Formula & Symmetry & Functional & Density [g/cm³] & ⟨d$_{NN}$⟩ [angstrom] & Cell length a [angstrom] & Unit-cell edge length c [angstrom] & Average distance from the Nb site to its 6 nearest neighbors [angstrom] \\
\hline
TaNbN$_{2}$ & #164 & GGA-PBE & 11.49 & 2.234 & 5.851 & 5.889 & 2.246 \\